First-principles data

r²SCAN run on hexagonal Zr5InPb3 [P63/mcm, #193], r2SCAN lattice parameters and atomic positions finished: mean Fermi velocity = 3.42 ×10⁵ m/s